Simulation summary

Calculations on an O atom (bonded to 1 Ga and 2 Zn; 2.73 Å from the defect) at an O vacancy (charge +2; the missing O was bonded to 2 Ga and 1 Zn; nearest metals Ga at 2.1 Å, Ga at 2.7 Å, Zn at 2.7 Å, Ga at 3.4 Å and Zn at 3.9 Å) in amorphous phase of InGaZnO<sub>4</sub> (270 K/ps quench) with LAK on r²SCAN geometries (remark: such values missed their lab check; a learned potential made the glass) yield a ¹⁷O QCC (C_Q) of 3.23 MHz.

With HSE06 ΔSCF on r²SCAN+rVV10 geometries, we obtain for an O atom (in Cl2HHfO2; bonded to H, O and Hf) of the adsorbed product of the step O-HfCl3* + H2O2 → O-HfCl2(OOH)* + HCl (earlier: HfCl4 binds at O-H and loses Cl as HCl) on (101)-oriented α-cristobalite SiO<sub>2</sub> with a single-silanol surface concentration of 4.9 × 10¹⁴ cm⁻² (at a coverage of 0.61/nm²) (remark: its lab check passed, but had no case like this; the product may have lower forms; less sure, as electrons probably drifted into a level that the hole pulls down) an O 1s binding energy (referenced to the vacuum level of the adsorbate-free surface, calibrated to one measured line) of 540.95 eV and an O 1s binding energy shift relative to the substrate peak of 3.00 eV.